Task: estimate the r2SCAN on r2SCAN+rVV10 geometries result for a surface Ru atom (bonded to 9 Ru, and to F of the adsorbate; 1.2 Å below the adsorbate-free surface's top heavy atom; one of 2 alike) beside intact adsorbed HfF4 on Ru(0001)-p(2×2)-O (θ = 1/4, hcp sites) (adsorbed at an areal density of 0.99/nm²).
Answer: ground-state partial charge on Ru from Bader analysis 0.15 e and QTAIM charge of Ru in the presence of the core hole, including the hole's charge -0.14 e